Calculated properties

Q: What does r2SCAN0 give for SbGaO2Se [P4mm] (-1.5% biaxial strain in the (001) plane)?
A: The calculated electronic band gap is 2.8 eV.

Q: What does hybrid DFT (HSE06) give for Co4EuP3 [#123] (under biaxial strain of +1% in the (001) plane)?
A: The calculated electronic band gap is 0.0 eV.

Q: What does hybrid DFT (HSE06) give for Ga2Au2Sr [#70]?
A: The calculated electronic band gap is 0.0 eV.

Q: What does HSE12 give for NiInLi2F8 [#65] (pressure: 3 GPa)?
A: The calculated electronic band gap is 4.1 eV.

Task: estimate the DFT (PBEsol) result for Cr3Ta2C2N3 [#156] (-2.25% (0001) biaxial strain, out-of-plane dimension fixed).
Answer: calculated electronic band gap 0.0 eV

Q: What does HSE03 give for O3-lithium chromium oxide (remark: not the ground state)?
A: The calculated electronic band gap is 3.8 eV.

Task: estimate the DFT (PBEsol) result for Al2Ru2Pr2C [#12].
Answer: calculated electronic band gap 0.0 eV

Q: What does LMBJ give for PbGe3SSe3 [Cm]?
A: The calculated electronic band gap is 0.5 eV.